Computed values

When Mn4FeGe3 (P-31m, #162) is calculated with r²SCAN, the density of states N(E) averaged over approximately E_F ± 0.4 eV is 0.413 states/eV per atom, the spin polarization P close to the Fermi level is -18.89 % and the largest atomic spin magnetic moment is 3.552 Bohr magnetons.

We ran OFR2 on VNb2TaC4 (P4/mmm, #123) (remark: doubtful: the cells may differ in a second way, such as a distortion that only some of them made, so their differences needn't come from the stated change) and found that its density of states N(E) averaged over approximately E_F ± 0.4 eV is 0.468 states/eV per atom.

We ran GGA-PBEsol on the point defect Mo_Nb× in NbW5Mo2 (I4/mmm, #139) (32-atom simulation cell) and found that its density of states N(E) averaged over approximately E_F ± 0.4 eV is 0.474 states/eV per atom.

When the point defect Si_Ge in Hf4GeC2Bi (P-6m2, #187) (1 out of 4) is calculated with vdW-DF3-opt1, the density of states N(E) averaged over approximately E_F ± 0.4 eV is 0.425 states/eV per atom.

We ran r²SCAN on the point defect C_i× in TiCuAl6 (Cmmm, #65) (32-atom simulation cell) and found that its density of states N(E) averaged over approximately E_F ± 0.4 eV is 0.378 states/eV per atom.

We ran HSE on a neutral Si-on-Nb antisite in NbSi4C5 (I-4m2) (50-atom cell) (remark: doubtful: the cells may differ in a second way, such as a distortion that only some of them made, so their differences needn't come from the stated change) and found that its density of states N(E) averaged over approximately E_F ± 0.4 eV is 0.094 states/eV per atom.

When In substituting for Si in Pt3Si (C2/m) (1 in 8) is calculated with HSE, the density of states N(E) averaged over approximately E_F ± 0.4 eV is 0.258 states/eV per atom.

We ran GGA-PBEsol on Cu3AlTe4 (P-43m, #215) and found that its density of states N(E) averaged over approximately E_F ± 0.4 eV is 0.430 states/eV per atom.